Formula; Space group; System; Theory; Result
Hf5ZrN5; C2/m; neutral Hf vacancy (site 1 of 3), 44-atom cell, from the pure elements; DFT-PBEsol; formation energy 2.67 eV
PdCuAg5Au; Fmm2; -; DFT (r2SCAN); "density 11.53 g/cm³; mean distance to the nearest neighbour 2.794 Å; mean distance from Au to its 12 nearest neighbours 2.894 Å; mean distance from Ag to its 12 nearest neighbours 2.857 Å"